Computed values

[rev-vdW-DF2] K2NiF4-type K₂ZnF₄: ΔEf = -2.73 eV per atom
[DFT-r2SCAN] Ca₇Mg₅Te₄O₂₄ in P1: ΔEf = -2.51 eV per atom
[DFT-HSE06] FeOCl-type ScOCl: ΔEf = -3.16 eV per atom [expt.: formation enthalpy -957.3 kJ/mol (298 K)]
[DFT-r2SCAN] ZrRhSb in Pnma: ΔEf = -0.90 eV per atom
[DFT-r2SCAN] LuCuTeSe in P3m1: ΔEf = -1.12 eV per atom
[vdW-DF-cx] NbSbS₂ in P6₃/mmc: ΔEf = -0.88 eV per atom
[r2SCAN+rVV10] NaGaOSe in Pmc2₁: ΔEf = -1.54 eV per atom
[DFT-r2SCAN] GaAl₂ in I4/mmm: ΔEf = 0.04 eV per atom